DFT results

r²SCAN run on Zr2ON2 (P1) finished: bulk over shear modulus = 2.13, longitudinal sound speed = 7.73 km/s, transverse sound speed = 4.15 km/s, mean sound speed = 4.64 km/s, Debye temperature = 586 K, minimum lattice thermal conductivity = 1.6 W/(m K)
r²SCAN+rVV10 run on Mo2WTe6 (P3m1) finished: electrons per atom (filled shells, W 5d) = 5.2, band centre from the valence band top (filled shells, W 5d) = -2.40 eV, electrons per atom (filled shells, Mo 4d) = 5.4, band centre from the valence band top (filled shells, Mo 4d) = -2.32 eV, electrons per atom (filled shells, Te 5s) = 1.8, band centre from the valence band top (filled shells, Te 5s) = -11.36 eV